{"formula": "α-cristobalite SiO2(101) with 4.9 single silanols per nm²", "case": "O atom (in C3H9O5Si; bonded to 2 O) of the adsorbed product of the step O-SiMe(OMe)2* + O3 → O-Si(OMe)2(OOOMe)* (earlier: SiMe(OMe)3 binds at O-H and loses OMe as MeOH), coverage 0.61 per nm²", "xc": "PBEsol ΔSCF on r²SCAN+rVV10 geometries", "remark": "its lab check passed, but had no case like this; the product may have lower forms; less sure, as electrons probably drifted into a level that the hole pulls down", "BE(O 1s) relative to E_vac of the surface prior to adsorption (single-line experimental calibration) [eV]": 540.70, "O 1s binding energy shift relative to the substrate peak [eV]": 2.76}
{"formula": "bare a-HfO2 surface", "case": "O atom (in CH3O; bonded to C, and to Hf of the surface) of reacted MeOH (split into CH3O (on Hf) and H (on O)), at a coverage of 0.84/nm²", "xc": "PBEsol ΔSCF on r²SCAN+rVV10 geometries", "remark": "its lab check passed, but had no case like this; one small patch, and a learned potential made the glass; other products may be lower", "BE(O 1s) relative to E_vac of the surface prior to adsorption (single-line experimental calibration) [eV]": 536.18, "O 1s binding energy shift relative to the substrate peak [eV]": 0.41}
{"formula": "bare rutile TiO2(110)", "case": "surface O atom (bonded to H and 2 Ti; level with the adsorbate-free surface's top heavy atom) beside reacted acetic acid (split into C2H3O2 (on Ti) and H (on O)), coverage 0.87 per nm²", "xc": "HSE06 ΔSCF on r²SCAN+rVV10 geometries", "remark": "other products may be lower", "BE(O 1s) relative to E_vac of the surface prior to adsorption (single-line experimental calibration) [eV]": 537.42, "O 1s binding energy shift relative to the substrate peak [eV]": 1.28}
{"formula": "clean (0001)-oriented α-Al2O3 surface", "case": "O atom (bonded to C; one of 3 alike) of intact adsorbed dicobalt hexacarbonyl tert-butylacetylene, at a coverage of 0.73/nm²", "xc": "PBEsol ΔSCF on r²SCAN+rVV10 geometries", "remark": "its lab check passed, but had no case like this; a bond of the surface opens; less sure, as electrons probably drifted into a level that the hole pulls down", "BE(O 1s) relative to E_vac of the surface prior to adsorption (single-line experimental calibration) [eV]": 539.38, "O 1s binding energy shift relative to the substrate peak [eV]": 3.92}
{"formula": "hydroxylated (-111) surface of monoclinic ZrO2 with 4.5 bridging OH groups per nm²", "case": "surface O atom (bonded to 3 Zr, and to Zr of the adsorbate; 1.1 Å below the adsorbate-free surface's top heavy atom) beside the adsorbed product of the step O-H* + ZrBr4 → O-ZrBr3* + HBr, at a coverage of 0.75/nm²", "xc": "PBEsol ΔSCF on r²SCAN+rVV10 geometries", "remark": "its lab check passed, but had no case like this; the product may have lower forms", "BE(O 1s) relative to E_vac of the surface prior to adsorption (single-line experimental calibration) [eV]": 534.64, "O 1s binding energy shift relative to the substrate peak [eV]": -0.19}
{"formula": "(0001)-oriented wurtzite-phase ZnO, surface-hydroxylated to 5.6 bridging OH groups/nm²", "case": "surface O atom (bonded to H and 2 Zn; accepting an H bond from O; 0.2 Å above the adsorbate-free surface's top heavy atom) beside intact adsorbed H2O, at a coverage of 0.92/nm²", "xc": "r²SCAN ΔSCF on r²SCAN+rVV10 geometries", "remark": "the slab has an unscreened polarization field; the slab's own field lowers the top's lines by roughly 0.2 eV against the substrate's; a bond of the surface opens", "BE(O 1s) relative to E_vac of the surface prior to adsorption (single-line experimental calibration) [eV]": 534.45, "O 1s binding energy shift relative to the substrate peak [eV]": 1.17, "O 1s CLS in the initial-state approximation, relative to the substrate peak [eV]": 0.09}
{"formula": "Si(111) slab with every first-layer Si terminated by a single OH", "case": "surface O atom (bonded to H, and to In of the adsorbate; accepting 2 H bonds from O, donating an H bond to O; 1.3 Å above the adsorbate-free surface's top heavy atom) beside reacted InMe3 (split into C2H7InO (with OH from the slab, with no bond to the surface) and CH3 (on Si)), at a coverage of 0.87/nm²", "xc": "HSE06 ΔSCF on r²SCAN+rVV10 geometries", "remark": "its lab check passed, but had no case like this; an idealized termination; other products may be lower", "BE(O 1s) relative to E_vac of the surface prior to adsorption (single-line experimental calibration) [eV]": 535.59}